Calculated properties

Task: estimate the PBEsol at r2SCAN's lattice result for a Cl atom occupying a Te lattice site (ClTe) in ZnTe (C3v-symmetric defect, net charge +1).
Answer: mean bond length d_Cl–Zn from the defect Cl to its 3 nearest Zn atoms (64-atom host supercell, 1×1×1 k-mesh) 2.584 Å